First-principles data

gaseous WF4Cl2
functional: PBE0-D3(BJ)
μ: 0.00 D
ε_HOMO: -10.36 eV
theoretical H-L gap: 5.43 eV
zero-point correction: 32.3 kJ/mol
S° at T = 298 K: 383 J/(mol K)
calculated harmonic wavenumber of the strongest IR absorption band: 700 cm-1

initially clean α-MoO3(010) surface with 1.5 O atoms per nm² each replaced by 2 F, simulation cell with a 1.29 nm² cross-section parallel to the surface
functional: r2SCAN+rVV10
remark: from a provisional projection; the slab may be too thin
pre-modification mean ICOHP of the back bonds to O that survive, at surface Mo that becomes bonded to 1 added F: -5.91 eV
final-state average ICOHP of the unbroken back bonds to O of surface Mo atoms having 1 added F neighbours: -5.74 eV

O-site N dopant in amorphous InGaZnO (In/Ga/Zn = 2/1/1), charge -1, as a nitride ion, with N bonded to Ga at 1.84 Å, Ga at 1.85 Å, Ga at 1.88 Å, Zn at 2.04 Å
functional: r²SCAN
remark: a learned potential made the glass
ω_max of the defect (harmonic, host fixed): 812 cm-1
Bader charge q_Bader of that N: -1.64 e

InGaZnO4 with an amorphous structure, Zn atom (bonded to 4 O and 1 H; to 5 O without the defect; 1.68 Å from the defect) at interstitial H (charge -1; as H on metal; nearest metals Zn at 1.6 Å, Zn at 1.7 Å, In at 3.2 Å, In at 3.2 Å and Ga at 3.3 Å)
functional: r²SCAN
remark: not checked against measurements; a learned potential made the glass; usually not the lowest form at this charge; without the cell's charged background, about 0.2 eV higher per unit of positive charge; with the core hole its sign may differ
Zn 1s BE shift (initial state only) vs. mean Zn BE of the defect-free film: 0.25 eV
Zn 1s BE shift (initial state only, same atom, defective minus pristine): 0.49 eV